| formula | symmetry | system | functional | remark | result |
|---|---|---|---|---|---|
| NbHf₂As | No. 123 | - | PET-OMat-S (machine-learned potential) | - | volume per atom 19 Å^3/atom |
| Ba2AuAs | Fm-3m | - | PET-OMAD-S (machine-learned potential) | - | formation energy per atom -0.9 eV/atom |
| TiGeO₄ | No. 31 | - | r²SCAN | doubtful: two programs disagree under PBEsol | directionally averaged lattice thermal conductivity κL at room temperature 12.73 W/m·K; orientation-averaged phonon thermal conductivity at room temperature for isotopically pure material 12.88 W/m·K |
| Pb₃SnSSe₂Te | No. 25 | - | mBJ | - | average electron effective mass 0.19 m_e |
| PbZnP₂ | No. 122 | - | HSE | - | formation energy per atom 0.0 eV/atom |
| LuSb₂O₄Cl | No. 123 | - | PET-OMat-S+D3(BJ) (machine-learned potential) | - | isotropic shear modulus μ (Hill approximation) 48.26 GPa; E_Hill 121.5 GPa; single-crystal elastic constant C11 197.9 GPa; single-crystal elastic constant C12 113.0 GPa; single-crystal elastic constant C13 33.91 GPa; single-crystal elastic constant C33 92.03 GPa |
| NiYSiN | No. 129 | on the lattice of LaNiSiN | PBEsol+DMFT | - | largest screened d-shell local moment in the paramagnetic phase 0.074 μB; highest instantaneous on-site magnetic moment of the d electrons 0.994 μB; quasi-particle mass in units of the bare band mass 1.166 |
| NiTaSi | No. 216 | at 10 GPa | MACE-MPA-0 (machine-learned potential) | - | lowest ω_opt(Γ) (< 0 if imaginary) 217.4 cm^-1 |